Computed values

[r2SCAN+rVV10] a free-standing (100) film of 6 cation layers cut from polar orthorhombic (Pca21) Hf0.5Zr0.5O2, polar axis c, Hf and Zr in alternate planes, at -3% biaxial strain, bare (remark: not checked against measurements): mean M–(μ_2-O) bond distance on the face with positive bound charge = 1.99 Å, average Bader charge of 2-fold coordinated O on the positive polar surface = -1.26 e, mean M–(μ_3-O) bond distance on the face with positive bound charge = 2.05 Å, average Bader charge of 3-fold coordinated O on the positive polar surface = -1.30 e, mean M–(μ_4-O) bond distance on the face with positive bound charge = 2.20 Å, average Bader charge of 4-fold coordinated O on the positive polar surface = -1.33 e
[r2SCAN with semicore states] non-crystalline Ga-Zn oxide of metal composition Ga:Zn = 1:5, Zn atom (bonded to 4 O at 1.95 to 2.03 Å), quenched structure 2, no defects (remark: such values missed their lab check; a learned potential made the glass): ⁶⁷Zn quadrupole coupling constant (C_Q) = -12.2 MHz
[rev-vdW-DF2] Al(Me-amd) adsorbed on Al-terminated θ-CuAl2(001) precovered with 8.2 N per nm², 1.46 nm² cell, Me-amd: N,N'-dimethylacetamidinate (remark: this method missed its lab check on clean surfaces; the surface itself rearranges; the search may have missed a lower arrangement of the layer; may include a further rebuilding of the surface; it binds differently on the clean surface): coverage-induced change in adsorption energy from the clean surface (positive if weaker) = -0.18 eV
[r2SCAN meta-GGA] polar orthorhombic HfO₂ containing Si on 6.25% of cation sites and uncompensated V_O on 3.12% of O sites, fully relaxed, one Hf₃₀Si₂O₆₂ special quasirandom structure (SQS), single-domain, x_1 along the long axis and x_3 along P, with P referenced to fluorite (remark: not checked against measurements): C11 = 342 GPa, C22 = 389 GPa, C33 = 377 GPa, C23 = 134 GPa, C13 = 100 GPa, C12 = 138 GPa
[r2SCAN meta-GGA] interstitial H in amorphous Ga2O3, charge -1, as a hydroxyl whose O is bonded to Ga at 1.91 Å, Ga at 2.00 Å, with the next O 2.44 Å from H (remark: a learned potential made the glass; this method's wavenumbers just missed their lab check): O-H stretching vibration wavenumber without anharmonic correction = 3787 cm⁻¹, d_O-H = 0.963 Å, Bader net charge on hydrogen = 0.59 e
[r2SCAN meta-GGA] wurtzite gallium nitride (P6₃mc), Niᵢ diffusion, path: the lowest for long-range travel within one plane, charge 0 (remark: not checked against measurements): migration energy E_m at ΔV/V_0 = -1.5% (hydrostatic) = 0.945 eV, migration energy E_m at ΔV/V_0 = +1.5% (hydrostatic) = 0.928 eV, migration energy at -2% biaxial strain in the (001) plane = 0.818 eV, migration energy at -1% strain under uniaxial stress along [100], most favorable orientation = 0.932 eV, migration energy at +1% strain under uniaxial stress along [100], most favorable orientation = 0.965 eV
[r2SCAN+rVV10//rev-vdW-DF2] reaction Mo(N(CH3)2)4* + H* → Mo(N(CH3)2)3* + HN(CH3)2* on Si-terminated tetragonal MoSi2(112) (remark: this method puts whole depositions too far uphill): reaction energy at infinite separation of the adsorbed species = -3.77 eV
[r2SCAN meta-GGA] non-crystalline In-Ga oxide of metal composition In:Ga = 1:1, Ga atom (bonded to 5 O; 3.97 Å from the defect) at an O vacancy (charge 0; the missing O was bonded to 1 In and 2 Ga; nearest metals Ga at 1.7 Å, Ga at 1.7 Å, In at 2.5 Å, In at 2.9 Å and Ga at 3.2 Å) (remark: not checked against measurements; a learned potential made the glass; with the core hole its sign may differ): initial-state Ga 1s binding energy relative to the average for gallium in the defect-free film = 0.26 eV, initial-state Ga 1s core-level binding energy shift relative to the same atom in the defect-free structure = -0.05 eV
[HSE06 ΔSCF on r2SCAN geometries] amorphous 5:1:3 indium-gallium-zinc oxide, O atom (neighbours Ga at 1.83 Å (which has 4 O), Zn at 1.96 Å (4 O), Zn at 2.05 Å (4 O), In at 2.48 Å (6 O); 2.5 Å from the defect) at interstitial H (charge -1; as H on metal; nearest metals In at 1.8 Å, Zn at 1.9 Å, In at 2.3 Å, Ga at 2.5 Å and Zn at 3.4 Å) (remark: not checked against measurements; a learned potential made the glass; usually not the lowest form at this charge; without the cell's charged background, about 0.2 eV higher per unit of positive charge): O 1s core-level binding energy shift relative to the O average in the defect-free film = -0.14 eV
[ωB97M-V/SMD//B3LYP-D4] transition state in the aqueous cleavage of the Al-N bond of Al(OH)2(H2O)-NHAl(OH)2(H2O) (a cluster model of AlN) by acid hydrolysis with H3O⁺, 3 further explicit waters, etchant at 1 mol/L, hydrolysis; at this point: Al-N breaks: Wiberg index of the scissile Al–N bond to the leaving group = 0.10, central Al atomic charge (IAO) = 1.58 e, leaving N atom charge (IAO) = -1.08 e
[RPBE on rescaled rev-vdW-DF2 geometries] Si/Ti-terminated C54-TiSi₂(131) with one Ti atom at 4.6 Å depth replaced by W, a < b < c setting (remark: the same calculation in rev-vdW-DF2 missed its lab check on pure metals): formation energy of substitutional W on the Ti site (referenced to the elemental solids) = 0.54 eV
[scalar-relativistic r2SCAN] chlorine–potassium neutral-atom pair in isolation, lowest electronic state identified: gap from the lowest to the next electron configuration found with the atoms 0.15 Å apart = 0.59 eV, gap from the lowest to the next electron configuration found with the atoms 0.2 Å apart = 0.44 eV, gap from the lowest to the next electron configuration found with the atoms 0.25 Å apart = 0.37 eV, gap from the lowest to the next electron configuration found with the atoms 0.3 Å apart = 0.51 eV, gap from the lowest to the next electron configuration found with the atoms 0.35 Å apart = 0.08 eV, gap from the lowest to the next electron configuration found with the atoms 0.4 Å apart = 0.95 eV
[transition-state theory on r2SCAN+rVV10] unpassivated, adsorbate-free p(2x2) Si(100) with asymmetric surface dimers, PCl3 adsorbed, surface cell area 1.18 nm²: Arrhenius activation energy for molecular desorption (250 °C) = 0.98 eV, log10(A_des / s⁻¹) for molecular desorption at 250 °C = 16.8, lg(k_des/s⁻¹), molecular desorption, T = 150 °C = 5.2, lg(k_des/s⁻¹), molecular desorption, T = 250 °C = 7.4, lg(k_des/s⁻¹), molecular desorption, T = 350 °C = 8.9, lg(k_des/s⁻¹), molecular desorption, T = 450 °C = 10.0
[LAK on r2SCAN geometries] amorphous 4:2:3 indium-gallium-zinc oxide, O atom (bonded to 2 In, 1 Ga and 1 Zn; to 2 In and 1 Ga without the defect; 2.63 Å from the defect) at an O vacancy holding one H (charge +1; as H on metal; the missing O was bonded to 1 In, 1 Ga and 1 Zn; nearest metals Ga at 2.0 Å, Zn at 2.0 Å, In at 2.2 Å, In at 3.2 Å and In at 3.3 Å) (remark: such values missed their lab check; a learned potential made the glass; includes a lasting rearrangement of the glass): ¹⁷O quadrupole coupling constant (C_Q) = 4.04 MHz
[CCSD(T)//ωB97X-D3(BJ)] gas-phase dissociation AsCl2(OEt) → AsCl(OEt) + Cl (remark: not checked against measurements): bond strength (BDE, 0 K) = 3.40 eV
[ωB97M-V//ωB97X-D3(BJ)] gas-phase dissociation MoCl3(NEt2)⁺ → MoCl2(NEt2) + Cl⁺ (remark: not checked against measurements): D(0 K) = 8.82 eV